According to DFT (PBEsol), WTeMoO9 (space group P2/m) (remark: doubtful: the gap is so narrow that the bands may be inverted) has a hole mass (harmonic mean over directions) of 1.703 m_e. According to DFT (PBEsol), 2H-copper indium oxide (space group P63/mmc) (remark: doubtful) has a hole mass (harmonic mean over directions) of 2.700 m_e. According to DFT (r2SCAN), barium aluminum hafnium oxide (BaAl2HfO6) (space group P4/mmm) (pressurized to 5 GPa) (remark: doubtful) has a hole mass (harmonic mean over directions) of 2.115 m_e. According to PBE+D3(BJ), ordered W0.5Mo0.5S1.75Se0.25 (space group P3m1) ((0001) in-plane biaxial strain of -1%) has a hole mass (harmonic mean over directions) of 0.925 m_e, an energy relative to the unstrained cell of 3.386 meV/atom and a mean in-plane stress, positive in tension of -2.954 GPa. According to SCAN, cubic SZO (space group Pm-3m) (remark: doubtful) has a hole mass (harmonic mean over directions) of 1.300 m_e. At the DFT (r2SCAN) level, scandium indium aluminum nitride (Sc3In3AlN7) (space group Cm) ((001) in-plane biaxial strain of +1%) shows a hole mass (harmonic mean over directions) of 0.792 m_e, an energy relative to the unstrained cell of 2.913 meV/atom and a mean in-plane stress, positive in tension of 4.303 GPa. At the DFT (PBE) level, GeO6Si2 (space group C2) ((100) in-plane biaxial strain of +1.6%) (remark: doubtful) shows a hole mass (harmonic mean over directions) of 3.727 m_e. According to DFT (PBE), α-germanium(IV) nitride ((0001) in-plane biaxial strain of +3%) (remark: doubtful) has a hole mass (harmonic mean over directions) of 1.308 m_e. At the PBEsol+U level, scandium copper indium oxide (ScCu2InO4) (space group C2/m) (under biaxial strain of +3% in the (010) plane, other dimensions fixed) (remark: doubtful) shows a hole mass (harmonic mean over directions) of 3.637 m_e. According to WC, a sheet of MoSe2 (+2.25% biaxial strain in its plane) has a hole mass (harmonic mean over directions) of 2.341 m_e. At the DFT (PBEsol) level, MgCaO2 (space group R-3m) (-1% biaxial strain in the (11-20) plane) shows a hole mass (harmonic mean over directions) of 0.863 m_e, an energy relative to the unstrained cell of 2.218 meV/atom and a mean in-plane stress, positive in tension of -2.885 GPa. At the DFT (PBE) level, La3N3O4Ti2 (space group I-4m2) shows a hole mass (harmonic mean over directions) of 0.580 m_e. According to GLLB-SC, Be5Cd3Hg3S12Zn (space group P31m) ((0001) in-plane biaxial strain of -1.5%) has a hole mass (harmonic mean over directions) of 0.528 m_e. According to PBEsol+D3, ordered Ge0.25Si0.75O2 (space group C2) (+1.6% uniaxial strain parallel to [010]) has a hole mass (harmonic mean over directions) of 2.333 m_e. According to DFT (PBE), cubic calcium hafnate (pressurized to 6 GPa) (remark: doubtful) has a hole mass (harmonic mean over directions) of 1.276 m_e. According to DFT (PBEsol), sodium lithium sulfide (Na2LiS3) (space group Amm2) ((001) in-plane biaxial strain of -2%) has a hole mass (harmonic mean over directions) of 0.867 m_e, an energy relative to the unstrained cell of 4.183 meV/atom and a mean in-plane stress, positive in tension of -1.599 GPa. According to DFT (PBE), ZnSiO3 (zinc metasilicate) (space group Ibam) has a hole mass (harmonic mean over directions) of 1.619 m_e. According to DFT (LDA), ordered InCl0.5I0.5 (space group Amm2) has a hole mass (harmonic mean over directions) of 0.264 m_e. According to AM05, calcium zirconium tin oxide (Ca2ZrSnO6) (space group P4/mmm) (remark: doubtful) has a hole mass (harmonic mean over directions) of 1.400 m_e. According to DFT (PBE), indium gallium aluminum nitride (InGaAlN3) (space group Cc) has a hole mass (harmonic mean over directions) of 0.443 m_e. According to DFT (PBE), MgZn5O6 (space group R3) has a hole mass (harmonic mean over directions) of 0.584 m_e. According to DFT (PBEsol), BiFeLaO6Sc (space group R3) ((0001) in-plane biaxial strain of +2.4%) (remark: doubtful) has a hole mass (harmonic mean over directions) of 6.401 m_e. At the DFT (PBEsol) level, GeHfO8Si2 (space group P2221) shows a hole mass (harmonic mean over directions) of 1.980 m_e and an energy relative to the C222 order of -34.34 meV/atom. At the rev-vdW-DF2 level, Bi3GeSbTe7 (space group P3m1) ((0001) in-plane biaxial strain of -1.2%) shows a hole mass (harmonic mean over directions) of 0.076 m_e, an energy relative to the unstrained cell of 1.905 meV/atom and a mean in-plane stress, positive in tension of -0.782 GPa. According to DFT (PBEsol), yttrium silver zinc phosphide (YAgZnP2) (space group P3m1) (remark: doubtful: the gap is so narrow that the bands may be inverted) has a hole mass (harmonic mean over directions) of 0.160 m_e. According to DFT (r2SCAN), yttrium scandium indium nitride (YSc5In2N8) (space group R3m) has a hole mass (harmonic mean over directions) of 0.441 m_e. According to WC, vacancy-ordered double perovskite cesium chloroplatinate has a hole mass (harmonic mean over directions) of 3.357 m_e. At the DFT (PBEsol) level, ordered BaZr0.5Ti0.5O3 (space group P4/mmm) ((110) in-plane biaxial strain of -1%) (remark: doubtful) shows a hole mass (harmonic mean over directions) of 1.276 m_e. According to DFT (PBE), lanthanum indium nitride (LaIn2N3) (space group P-3m1) (remark: doubtful: the gap is so narrow that the bands may be inverted) has a hole mass (harmonic mean over directions) of 0.657 m_e. According to DFT (PBE), Mn2BiBr (space group P3m1) has a hole mass (harmonic mean over directions) of 0.430 m_e and a largest spin moment on one atom of 3.942 μB. According to DFT (PBE), GeO2 (germania) (space group C2221) (remark: doubtful) has a hole mass (harmonic mean over directions) of 4.326 m_e. At the WC level, GeO7SiY2 (space group Cm) ((001) in-plane biaxial strain of +1%) (remark: doubtful) shows a hole mass (harmonic mean over directions) of 2.696 m_e.